DFT results

DFT-LDA gives Cu substituting for Zn in C15 HfZn2 (Fd-3m) (6.25% Cu) a density of states within about 0.4 eV of the Fermi energy of 0.941 states/eV per atom.

SCAN gives the (111) surface of LiGa3 (Pm-3m, No. 221) (d_slab = 9.3 Å) (remark: doubtful) a density of states within about 0.2 eV of the Fermi energy of 0.341 states/eV per atom.

GGA-PBE predicts that CaCdF4 (P4/mmm, No. 123) (remark: doubtful: the cell and its end members may not have kept one structure) has a ΔH_mix relative to CaF2 (Fm-3m) and CdF2 (Fm-3m) of 1.322 meV atom⁻¹.

SevenNet-l3i5 (machine-learned potential) predicts that Pd3IrCo12 (P-6m2) has an atomic volume of 12.2 Å3/atom.

GGA-PBEsol gives the (11-20) surface of Nb2CoCuSn2 (P3m1) (8.7 Å film) a work function of 4.50 eV.

HSE06@PBE gives the (110) surface of tetragonal GeS2 (I-42d, No. 122) (d_slab = 5.9 Å) a computed direct band gap of 3.096 eV.

PET-OMat-S+D3(BJ) (machine-learned potential) predicts that VSn4S10 (C2/m, No. 12) has a bulk modulus B_0 of 36 GPa.

SCAN gives GeCSi6 (Cm) a density of states within about 0.4 eV of the Fermi energy of 0.079 states/eV per atom.